Computed values

mBJ gives TiZr2HfO8 (C222) (-1% equibiaxial strain in (001)) an electron effective mass of 1.24 m0.
LDA+U gives HfZnO3 (R3c) an electron effective mass of 0.40 m0.
PBEsol predicts that MgZnSeTe (Pmm2) (+0.5% biaxial strain in the (001) plane) has an electron effective mass of 0.14 m0.
PBE+D3(BJ) predicts that SiC3 (Imm2) (+2% uniaxial strain along [100]) has an electron effective mass of 0.41 m0.
PBE predicts that GeO2 (Pnma) has an electron effective mass of 0.38 m0.
r2SCAN gives CdPb3Se4 (C2/m) ((100) in-plane biaxial strain of +3%, no out-of-plane cell relaxation) an electron effective mass of 0.22 m0.
PBEsol predicts that Al2YLaO6 (I-42m) (under uniaxial strain of -2.4% in the [100] direction) has an electron effective mass of 0.62 m0.
revTPSS gives SnLi2TeO6 (R3) an electron effective mass of 0.44 m0.